- aqueous-phase Si-N cleavage by HF + H3PO4 in Si(NH2)3-N(SiH3)2 (SiN cluster model), 3 further explicit waters, etchant at 1 mol/L, its parts already together, associative path: ωB97M-V/SMD//B3LYP-D4 (remark: this method missed its lab check; no saddle was found, so a constrained structure stands in for it) electronic energy of the fifth transition state relative to the separated reactants (Si-O forms) -134.5 kJ/mol